Computed values

| Compound | System | Method | Remark | Quadrupole coupling C_Q of ¹⁷O [MHz] |
|---|---|---|---|---|
| a-InGaZnO₄ | O atom (bonded to 1 In and 3 Zn; 3.28 Å from the defect) at an O vacancy holding one H (charge +1; as H on metal; the missing O was bonded to 3 In and 1 Zn; nearest metals Zn at 1.8 Å, In at 2.1 Å, In at 2.4 Å, In at 2.5 Å and Ga at 3.6 Å) | LAK on r2SCAN geometries | such values missed their lab check; a learned potential made the glass | 2.90 |